| Compound | Symmetry | Theory | Cd 4d electron count per atom (filled states) | Band center ε_4d − E_VBM of occupied Cd states [eV] | C 2p electron count per atom (filled states) | Band center ε_2p − E_VBM of occupied C states [eV] | N 2p electron count per atom (filled states) | Band center ε_2p − E_VBM of occupied N states [eV] |
|---|---|---|---|---|---|---|---|---|
| triclinic C₁₄H₁₁CdClN₄S | P-1, #2 | r²SCAN+rVV10 | 10 | -7.34 | 2.6 | -5.43 | 3.4 | -4.82 |